compound; symmetry; system; theory; remark; E_form [eV atom⁻¹]
Cs2AgCuTe2; P-6m2, #187; -; HSE06; -; -0.75
TaWRu4In2; P-3m1, #164; 3/3 superlattice; r²SCAN+rVV10; doubtful: it includes the strain energy of another functional's geometry; -0.17
Cu3In; P63/mmc, #194; -; SevenNet-0 (machine-learned potential); -; 0.01
IrRh2Al3; P4/mmm; -; PET-OMat-S (machine-learned potential); -; -1.04